surface reaction CHC_ads → C2_ads + H_ads on CoSi(100), Co/Si termination by rev-vdW-DF2 (remark: this method missed its lab check) → activation barrier from the adsorbed reactant 0.83 eV